Computed values

With r2SCAN+rVV10, we obtain for cubic TiNiSb (titanium nickel antimonide) (F-43m) a formation energy from the elements of -0.56 eV atom⁻¹. In the lab, BiCl3 (phase not stated) shows a formation enthalpy of -379 kJ/mol, or -0.982 eV/atom (298 K). Calculations on triclinic BiCl3 (bismuth chloride) (P-1) with HSE06+D3 yield a formation energy from the elements of -1.09 eV atom⁻¹. With DFT-r2SCAN, we obtain for monoclinic NdScTe3 (neodymium scandium telluride) (C2/c) a formation energy from the elements of -1.51 eV atom⁻¹. With DFT-r2SCAN, we obtain for Heusler Co2ZrSn a formation energy from the elements of -0.40 eV atom⁻¹. Calculations on monoclinic Cd(HF)(AsF6)2 (P2_1/c) with DFT-r2SCAN yield a formation energy from the elements of -2.26 eV atom⁻¹. Experiment gives MgSiO3 (phase not stated) a formation enthalpy of -369.89 kcal/mol (298.15 K). Calculations on orthorhombic MgSiO3 (C222_1) with DFT-r2SCAN yield a formation energy from the elements of -2.96 eV atom⁻¹. Calculations on orthorhombic Cs2YbI4 (cesium ytterbium iodide) (Cmce) (no spin) with r2SCAN+rVV10 yield a formation energy from the elements of -1.77 eV atom⁻¹. Calculations on CdI2-type GeTe2 with r2SCAN+rVV10 yield a formation energy from the elements of 0.08 eV atom⁻¹. Calculations on tetragonal Pt3Ge (platinum germanide) (I4/mcm) with DFT-r2SCAN yield a formation energy from the elements of -0.31 eV atom⁻¹. With r2SCAN+rVV10, we obtain for orthorhombic ZrRhZn intermetallic (Cmcm) a formation energy from the elements of -0.73 eV atom⁻¹. Calculations on hexagonal MgIn2Ga2O7 (magnesium indium gallium oxide) (P6_3mc) with DFT-r2SCAN yield a formation energy from the elements of -2.13 eV atom⁻¹. Calculations on Hf5Hg3C4 (P-3m1) with r2SCAN+rVV10 yield a formation energy from the elements of -0.81 eV atom⁻¹. With r2SCAN+rVV10, we obtain for AcPtSn (P63/mmc) a formation energy from the elements of -1.05 eV atom⁻¹. Calculations on hexagonal Mn2RhGe2 (manganese rhodium germanide) (P-6m2) with DFT-r2SCAN yield a formation energy from the elements of -0.30 eV atom⁻¹. With r2SCAN+rVV10, we obtain for orthorhombic BaHg2ZnS4 (barium mercury zinc sulfide) (I222) a formation energy from the elements of -0.99 eV atom⁻¹. In the lab, CaCrO4 (I41/amd) shows a formation enthalpy of -1379.1 kJ/mol (single crystal, 298 K). With DFT-r2SCAN, we obtain for scheelite CaCrO4 a formation energy from the elements of -2.50 eV atom⁻¹.